First-principles data

Task: estimate the r2SCAN+U+rVV10 result for C4H12N2O10P2V2 (P2_1/c, monoclinic).
Answer: quadrupole coupling size (V) 7.86 MHz, highest NQR line (V) 1.64 MHz, field gradient Vzz (P) 0.80 ×10²¹ V/m² and field gradient's asymmetry (P) 0.91

Q: What does r2SCAN+rVV10 give for C10H10ClNO4 (P2_1/m, monoclinic)?
A: The quadrupole coupling size (Cl) is 69.1 MHz and the highest NQR line (Cl) is 34.6 MHz.

Task: estimate the r2SCAN result for the yttrium iron ruthenium silicide YFeRuSi2 (I-4m2, tetragonal).
Answer: quadrupole coupling size (Ru) 8.60 MHz, highest NQR line (Ru) 2.38 MHz, field gradient Vzz (Si) 1.65 ×10²¹ V/m² and field gradient's asymmetry (Si) 0.33

Q: What does r2SCAN+rVV10 give for the titanium niobium selenide TiNbSe4 (C2/m, monoclinic)?
A: The quadrupole coupling size (Nb) is 50.1 MHz and the highest NQR line (Nb) is 8.33 MHz.

Task: estimate the r2SCAN result for DyCuOSe (P4/nmm, tetragonal).
Answer: quadrupole coupling size (O) 0.547 MHz, highest NQR line (O) 0.164 MHz, field gradient Vzz (Se) 2.78 ×10²¹ V/m² and field gradient's asymmetry (Se) 0.00

Q: What does r2SCAN give for the strontium platinum copper antimonide Sr2Pt3CuSb4 (P-4m2, tetragonal)?
A: The quadrupole coupling size (Cu) is 4.96 MHz and the highest NQR line (Cu) is 2.48 MHz.

Task: estimate the r2SCAN+rVV10 result for TlSeS (C2).
Answer: quadrupole coupling size (S) 36.0 MHz and highest NQR line (S) 19.6 MHz

Task: estimate the r2SCAN result for the Hf-Co-Pd-Al compound Hf2Co2PdAl5 (P4/mbm, tetragonal).
Answer: quadrupole coupling size (Co) 31.3 MHz, highest NQR line (Co) 6.66 MHz, field gradient Vzz (Pd) 1.76 ×10²¹ V/m², field gradient's asymmetry (Pd) 0.00, quadrupole coupling size (Pd) 28.0 MHz and highest NQR line (Pd) 8.41 MHz

Q: What does r2SCAN+rVV10 give for Rb3BiSc2Se6 (C2/m)?
A: The quadrupole coupling size (Sc) is 2.44 MHz and the highest NQR line (Sc) is 0.521 MHz.

Task: estimate the r2SCAN+rVV10 result for C7H6BrCl (Pna21).
Answer: quadrupole coupling size (Cl) 66.9 MHz and highest NQR line (Cl) 33.5 MHz

Task: estimate the r2SCAN result for the Sr-Ca-Ag-Ga compound SrCaAgGa (Amm2, orthorhombic).
Answer: quadrupole coupling size (Ca) 1.59 MHz, highest NQR line (Ca) 0.335 MHz, field gradient Vzz (Ag) 13.4 ×10²¹ V/m², field gradient's asymmetry (Ag) 0.66, field gradient Vzz (Ga) 5.49 ×10²¹ V/m² and field gradient's asymmetry (Ga) 0.35

Task: estimate the r2SCAN result for the titanium tantalum boride Ti2TaB (Cmcm, orthorhombic).
Answer: quadrupole coupling size (Ta) 1836 MHz, highest NQR line (Ta) 354 MHz, field gradient Vzz (B) 0.32 ×10²¹ V/m², field gradient's asymmetry (B) 0.82, quadrupole coupling size (B) 0.312 MHz and highest NQR line (B) 0.173 MHz

Task: estimate the r2SCAN+rVV10 result for the cesium silver niobium sulfide Cs2AgNbS4 (Fddd, orthorhombic).
Answer: quadrupole coupling size (S) 7.52 MHz and highest NQR line (S) 3.90 MHz

Task: estimate the r2SCAN result for the bismuth zinc oxide Bi2ZnO4 (P4_2/mbc, tetragonal).
Answer: quadrupole coupling size (Zn) 4.58 MHz and highest NQR line (Zn) 1.27 MHz

Task: estimate the r2SCAN result for CaSbO2Br (P2_1/m, monoclinic).
Answer: quadrupole coupling size (Sb) 463 MHz, highest NQR line (Sb) 133 MHz, field gradient Vzz (Br) 5.12 ×10²¹ V/m², field gradient's asymmetry (Br) 0.62, quadrupole coupling size (Br) 38.2 MHz and highest NQR line (Br) 20.3 MHz

Task: estimate the r2SCAN+U result for the rubidium lutetium nickel oxide RbLuNiO3 (Cmcm, orthorhombic).
Answer: quadrupole coupling size (Lu) 1498 MHz, highest NQR line (Lu) 297 MHz, field gradient Vzz (Ni) -15.0 ×10²¹ V/m², field gradient's asymmetry (Ni) 0.22, quadrupole coupling size (Ni) 58.7 MHz and highest NQR line (Ni) 29.6 MHz

Q: What does r2SCAN give for the Mg-Ru-Pt-Sn compound Mg3Ru2PtSn3 (P-62m, hexagonal)?
A: The quadrupole coupling size (Ru) is 68.1 MHz, the highest NQR line (Ru) is 20.4 MHz, the field gradient Vzz (Sn) is 10.5 ×10²¹ V/m² and the field gradient's asymmetry (Sn) is 0.42.

Q: What does r2SCAN give for the calcium copper gallium germanide Ca2Cu3GaGe4 (P-4m2, tetragonal)?
A: The quadrupole coupling size (Ga) is 13.1 MHz and the highest NQR line (Ga) is 6.55 MHz.

Task: estimate the r2SCAN+rVV10 result for C8H6Cl2CuN2 (C2/m, monoclinic).
Answer: quadrupole coupling size (N) 2.99 MHz and highest NQR line (N) 2.53 MHz

Task: estimate the r2SCAN result for TiCoNiGe (I-4m2).
Answer: quadrupole coupling size (Co) 18.1 MHz, highest NQR line (Co) 3.89 MHz, field gradient Vzz (Ni) -2.36 ×10²¹ V/m², field gradient's asymmetry (Ni) 0.00, quadrupole coupling size (Ni) 9.24 MHz and highest NQR line (Ni) 4.62 MHz

Task: estimate the r2SCAN+rVV10 result for C10H4F2O2S (Pnma).
Answer: quadrupole coupling size (S) 29.0 MHz, highest NQR line (S) 15.6 MHz, field gradient Vzz (F) 28.1 ×10²¹ V/m² and field gradient's asymmetry (F) 0.14

Q: What does r2SCAN give for the Au-Zn-Ga compound Au6ZnGa2 (C2/m, monoclinic)?
A: The quadrupole coupling size (Ga) is 22.1 MHz and the highest NQR line (Ga) is 11.2 MHz.

Q: What does r2SCAN+U give for KNiAsF6 (P3, trigonal)?
A: The quadrupole coupling size (Ni) is 3.55 MHz, the highest NQR line (Ni) is 1.77 MHz, the field gradient Vzz (As) is -10.8 ×10²¹ V/m², the field gradient's asymmetry (As) is 0.00, the quadrupole coupling size (As) is 81.1 MHz and the highest NQR line (As) is 40.5 MHz.

Q: What does r2SCAN give for Sc3NiRh2Ga3 (P-62m)?
A: The quadrupole coupling size (Ga) is 9.55 MHz and the highest NQR line (Ga) is 4.87 MHz.

Q: What does r2SCAN give for the Ca-Mg-Zn compound Ca2MgZn (P4/mmm, tetragonal)?
A: The quadrupole coupling size (Mg) is 2.21 MHz, the highest NQR line (Mg) is 0.664 MHz, the field gradient Vzz (Zn) is 1.27 ×10²¹ V/m², the field gradient's asymmetry (Zn) is 0.00, the quadrupole coupling size (Zn) is 3.76 MHz and the highest NQR line (Zn) is 1.13 MHz.

Q: What does r2SCAN give for LaNi9Ge4 (I4/mcm)?
A: The quadrupole coupling size (Ge) is 22.4 MHz and the highest NQR line (Ge) is 3.71 MHz.

Q: What does r2SCAN give for TaNbMo (I4mm)?
A: The quadrupole coupling size (Nb) is 5.76 MHz, the highest NQR line (Nb) is 0.960 MHz, the field gradient Vzz (Mo) is 0.32 ×10²¹ V/m², the field gradient's asymmetry (Mo) is 0.00, the quadrupole coupling size (Mo) is 0.168 MHz and the highest NQR line (Mo) is 0.050 MHz.

Task: estimate the r2SCAN+rVV10 result for EuCuScTe3 (Cmcm).
Answer: quadrupole coupling size (Cu) 2.92 MHz, highest NQR line (Cu) 1.47 MHz, field gradient Vzz (Sc) -0.67 ×10²¹ V/m², field gradient's asymmetry (Sc) 0.86, quadrupole coupling size (Sc) 3.56 MHz and highest NQR line (Sc) 0.703 MHz

Q: What does r2SCAN+rVV10 give for C5H5NO3S (P2_1/c, monoclinic)?
A: The quadrupole coupling size (S) is 1.92 MHz and the highest NQR line (S) is 1.09 MHz.

Task: estimate the r2SCAN result for the magnesium sulfide MgS2 (Pa-3, cubic).
Answer: quadrupole coupling size (S) 44.0 MHz and highest NQR line (S) 22.0 MHz

Q: What does r2SCAN+U give for the manganese gallium molybdenum oxide MnGa2MoO8 (Cmmm, orthorhombic)?
A: The quadrupole coupling size (Ga) is 35.2 MHz, the highest NQR line (Ga) is 17.8 MHz, the field gradient Vzz (Mo) is 8.73 ×10²¹ V/m², the field gradient's asymmetry (Mo) is 0.07, the quadrupole coupling size (Mo) is 4.64 MHz and the highest NQR line (Mo) is 1.39 MHz.

Task: estimate the r2SCAN+U result for the copper titanium oxide CuTi2O5 (C2/c, monoclinic).
Answer: quadrupole coupling size (Ti) 13.8 MHz and highest NQR line (Ti) 2.95 MHz